First-principles data

According to r²SCAN, Al2Ca3Si4 (space group P-3m1) has a magnetic moment of 0.00 Bohr magnetons per atom.
According to r²SCAN, AsNa3S3 (space group R3c) has a magnetic moment of 0.00 Bohr magnetons per atom.
According to r²SCAN, PbPtTl (space group F-43m) has a magnetic moment of 0.00 Bohr magnetons per atom.
According to r²SCAN+D4, SbTeCl9 (space group P63) has a magnetic moment of 0.00 Bohr magnetons per atom.
According to PBEsol, KThSe4 (space group Cmmm) has a magnetic moment of 0.00 Bohr magnetons per atom.
According to r²SCAN+rVV10, CCl2Lu2 (space group P3m1) has a magnetic moment of 0.00 Bohr magnetons per atom.
According to r²SCAN+rVV10, GaGe2Te3 (space group P3m1) has a magnetic moment of 0.00 Bohr magnetons per atom.
At the vdW-DF-cx level, ordered Hg0.5Zn0.5I2 (space group C2/c) shows a magnetic moment of 0.00 Bohr magnetons per atom.
According to r²SCAN+rVV10, Cs4OCl2 (space group I4/mmm) has a magnetic moment of 0.00 Bohr magnetons per atom.
At the r²SCANh level, Na2RuONCl5 (space group Pmn21) shows a magnetic moment of 0.00 Bohr magnetons per atom.
At the r²SCAN+rVV10 level, K2O3Te (space group P-3) shows a magnetic moment of 0.00 Bohr magnetons per atom.
At the r²SCAN level, As4Ge3Re3 (space group Im-3m) shows a magnetic moment of 0.00 Bohr magnetons per atom.